DFT results

Al13Zn3 (space group Amm2) by r2SCAN meta-GGA → mean Zn Bader volume 17.1 Å3, mean Al Bader volume 15.4 Å3
Pd2RhSi (space group Fmmm) by r2SCAN meta-GGA → mean Pd Bader volume 15.2 Å3, mean Rh Bader volume 15.5 Å3, mean Si Bader volume 10.1 Å3
AgMgBa (space group Pnma) by r2SCAN meta-GGA → mean Ba Bader volume 31.5 Å3, mean Mg Bader volume 16.4 Å3, mean Ag Bader volume 44.9 Å3
SnTe2 (space group R-3m) by r²SCAN+rVV10 → mean Sn Bader volume 21.4 Å3, mean Te Bader volume 36.7 Å3
NaEuP2O7 (space group P21/c) by r2SCAN meta-GGA → mean Na Bader volume 8.3 Å3, mean Eu Bader volume 15.2 Å3, mean P Bader volume 2.8 Å3, mean O Bader volume 15.6 Å3
Pd2Ni2TiHf2As4 (space group Pm) by r2SCAN meta-GGA → mean Hf Bader volume 13.5 Å3, mean Ti Bader volume 10.5 Å3, mean Ni Bader volume 13.3 Å3, mean Pd Bader volume 17.5 Å3, mean As Bader volume 20.4 Å3
Sc3Mg (space group P4/mmm) by r2SCAN meta-GGA → mean Sc Bader volume 21.5 Å3, mean Mg Bader volume 28.0 Å3
Pd3Ni3Ge2Si (space group P-62m) by r2SCAN meta-GGA → mean Ni Bader volume 11.3 Å3, mean Pd Bader volume 15.8 Å3, mean Ge Bader volume 13.0 Å3, mean Si Bader volume 10.3 Å3
Rb2CuF5 (space group P4/mmm) by r2SCAN meta-GGA → mean Rb Bader volume 24.8 Å3, mean Cu Bader volume 6.9 Å3, mean F Bader volume 14.9 Å3
C19H15ClN2O (space group P-1) by r²SCAN+rVV10 → mean C Bader volume 10.3 Å3, mean H Bader volume 6.4 Å3, mean O Bader volume 13.7 Å3, mean N Bader volume 12.6 Å3, mean Cl Bader volume 30.8 Å3
RhCa5 (space group C2/m) by r2SCAN meta-GGA → mean Ca Bader volume 27.0 Å3, mean Rh Bader volume 63.6 Å3
Al8Cu4Th (space group I4/mmm) by r2SCAN meta-GGA → mean Th Bader volume 23.1 Å3, mean Cu Bader volume 17.5 Å3, mean Al Bader volume 13.4 Å3
Ca5C2Se (space group Cm) by r2SCAN meta-GGA → mean Ca Bader volume 29.8 Å3, mean C Bader volume 18.4 Å3, mean Se Bader volume 37.6 Å3
CaV2O6·4H2O (space group P-1) by r2SCAN meta-GGA → mean Ca Bader volume 12.0 Å3, mean V Bader volume 7.2 Å3, mean O Bader volume 16.4 Å3, mean H Bader volume 1.9 Å3
Ga2Mg2Se2S3 (space group P-3m1) by r²SCAN+rVV10 → mean Mg Bader volume 5.7 Å3, mean Ga Bader volume 13.7 Å3, mean Se Bader volume 32.3 Å3, mean S Bader volume 29.5 Å3
CoPa2ZrS5 (space group Cmc21) by r2SCAN meta-GGA → mean Co Bader volume 11.6 Å3, mean Pa Bader volume 19.3 Å3, mean Zr Bader volume 13.1 Å3, mean S Bader volume 20.9 Å3
Al3AgLa2Ge4 (space group P-4m2) by r2SCAN meta-GGA → mean La Bader volume 23.3 Å3, mean Ag Bader volume 20.9 Å3, mean Al Bader volume 11.0 Å3, mean Ge Bader volume 27.9 Å3
Al3Au4CuY2 (space group P-4m2) by r2SCAN meta-GGA → mean Y Bader volume 16.4 Å3, mean Cu Bader volume 14.6 Å3, mean Au Bader volume 30.0 Å3, mean Al Bader volume 8.3 Å3
SrMnCl4 (space group I41/amd) by r²SCAN+U+rVV10 → mean Sr Bader volume 18.5 Å3, mean Mn Bader volume 14.4 Å3, mean Cl Bader volume 35.2 Å3
AuPbAsO4 (space group P2/c) by r2SCAN meta-GGA → mean Pb Bader volume 24.0 Å3, mean Au Bader volume 29.3 Å3, mean As Bader volume 7.6 Å3, mean O Bader volume 14.7 Å3
Pt2Au3 (space group R-3m) by r2SCAN meta-GGA → mean Pt Bader volume 16.2 Å3, mean Au Bader volume 16.8 Å3
Ga2Pd5Yb (space group I4/mmm) by r2SCAN meta-GGA → mean Yb Bader volume 14.0 Å3, mean Pd Bader volume 17.9 Å3, mean Ga Bader volume 11.3 Å3
Ir4MnY2Ge3 (space group P-4m2) by r2SCAN meta-GGA → mean Y Bader volume 15.0 Å3, mean Mn Bader volume 11.8 Å3, mean Ir Bader volume 22.8 Å3, mean Ge Bader volume 14.6 Å3
C8H8N4O2S (space group Cc) by r²SCAN+rVV10 → mean C Bader volume 10.4 Å3, mean H Bader volume 5.4 Å3, mean O Bader volume 16.8 Å3, mean N Bader volume 14.7 Å3, mean S Bader volume 6.8 Å3